DFT results

Crystal, Symmetry, Method, Volume per atom [Å^3/atom]
MgZn3S4, Amm2, r2SCAN-L, 20.3